Calculated properties

| formula | symmetry | theory | formation energy per atom [eV per atom] |
|---|---|---|---|
| SmRh5 | F-43m, #216 | PBE | -0.13 |